| formula | system | method | remark | result |
|---|---|---|---|---|
| gaseous W(O)Me⁺ | triplet, cation of: methyloxotungsten | r²SCAN-D4//ωB97X-D3(BJ) | the singlet is spin-contaminated, so the true gap is probably about twice this | singlet–triplet electronic energy gap (ES − ET) 0.23 eV |
| the reaction CH3OH* → CH3O* + H* on Si-terminated C49-TiSi2(021) (axes a < c < b) | - | harmonic transition-state theory on optB88-vdW//rev-vdW-DF2 | the same calculation in rev-vdW-DF2 missed its lab check on barriers | 200 °C forward rate constant, log10(k/s⁻¹) 9.6; 300 °C forward rate constant, log10(k/s⁻¹) 10.0; 400 °C forward rate constant, log10(k/s⁻¹) 10.3; log10 kb (s⁻¹ per site, unit coverages) at 300 °C -3.3; reactive sticking coefficient at 300 °C (log10) -1.8 |
| Si | O in an interstitial position adjacent to C in an interstitial position (O_i–C_i), charge +1, spin 1/2, about Cs symmetry, nucleus: Si with 1 O at 1.77 Å, 1 C at 1.82 Å and 3 Si at 2.32 to 2.59 Å, 1.82 Å from the atom with the most spin, mean of 2 alike | DFT-HSE06 | sensitive to the k-mesh | site spin magnetisation (Voronoi-cell integration) 0.013 electrons; net s-electron spin within the atom's projector augmented-wave sphere -0.004 electrons; integrated p spin density inside the atomic PAW sphere -0.011 electrons; atomic d spin population ρd (PAW sphere) 0.015 electrons |
| fluorinated ZnO(10-10) in the wurtzite structure, 11.9×10¹⁴ F/cm² | top Zn atom (originally bonded to 4 F and 1 O) carrying 1 OCH3 (the surface has 1 F fewer), 1.34 nm² cell | r²SCAN+rVV10 | the surface is metastable, as it has a lower form | atoms-in-molecules (AIM) Bader charge of Zn 1.42 e; summed ligand Bader charge -0.61 e; displacement of the Zn atom toward the vacuum 0.02 angstrom; shortest bond distance from the Zn atom to the surface 1.96 angstrom; number of bonds anchoring the zinc atom to the surface that remain 4 |
| adsorbed SiH3SiH2 on Si-terminated TaSi2(10-12) carrying 6.5 pre-adsorbed I per nm² | 1.53 nm² cell | rev-vdW-DF2 | the surface itself rearranges; an adsorbed state may be short-lived; the search may have missed a lower arrangement of the layer | q_ads (Bader) 0.00 e; adsorption-induced work function change -0.11 eV; largest harmonic frequency of the adsorbed species 2150 1/cm |
| Al/Ta co-substituted HfO2 (monoclinic, P21/c) with cation fractions of 6.25% and 6.25%, respectively | clamped to the polar phase's (001) plane at +2% biaxial strain, in its own lowest orientation, one quasi-random Hf28Al2Ta2O64 cell | r²SCAN+rVV10 | - | effective coordination number of Al 5.4; average first-shell bond length of Al 1.944 angstrom; effective coordination number of Hf 6.6; average first-shell bond length of Hf 2.118 angstrom; effective coordination number of Ta 6.6; average first-shell bond length of Ta 2.037 angstrom |
| α-cristobalite SiO2(101) with 4.9 single silanols per nm² | reaction O-[C3H9Si]* + MoO2Cl2 → O-MoOCl2(O[C3H9Si])* at a full inhibitor layer of (dimethylamino)trimethylsilane (bound by SiMe3(NMe2) + H* → SiC3H9* + C2H7N; 2.5 per nm²), 1.63 nm² cell, gas at 10 Pa | transition-state theory on rev-vdW-DF2//r²SCAN+rVV10 | not checked against measurements; with estimated vibrations | log10 k_fwd (k_fwd in s⁻¹, adsorbed reactant) at 400 °C -3.2 |
| hexagonal ZnO (P63mc) with I substituting for 2.78% of the O atoms (1.2×10²¹ cm⁻³) | periodic array of neutral dopants, at the undoped r2SCAN lattice, no spin-orbit coupling | DFT-r2SCAN | not checked against measurements | ratio of free-electron concentration to dopant concentration 1 |